compound & space group & functional & result \\
\hline
cubic cesium lead bromide & - & PET-OMat-S (machine-learned potential) & polycrystalline longitudinal sound velocity 2.554 km/s; transverse sound velocity v$_t$ of the polycrystalline aggregate 1.337 km/s; θ$_D$^el 126.8 K \\
TiWAs$_2$ & No. 44 & optB88-vdW & average volume per atom 16.9 Å^3/atom \\
ZrTiN$_2$ & No. 187 & PBEsol & formation energy from the elements -1.53 eV/atom \\
SnSi3 & P-4m2 & GW (G₀W₀@LDA) & calculated VBM–CBM gap 0.71 eV \\